According to HSE06 hybrid DFT, monoclinic Sc2Se2S [C2/m, No. 12] has a formation energy of -2.00 eV per atom.